Calculated properties

a mean-field microkinetic model on r²SCAN+rVV10//rev-vdW-DF2 (worse than guessing on published processes) predicts that thermal ALD cycle Ru(PF₃)₅/purge/O₂/purge/NH₃/purge for Ru growth on Ru(0001) (doses: 10 Pa for 2 s then 100 Pa for 10 s then 100 Pa for 10 s, with 5 s purges) (remark: this model missed its lab check; self-limited growth, with solid RuO2 favoured) has a net growth per cycle of ruthenium at a deposition temperature of 300 °C of 0.30 atoms/nm².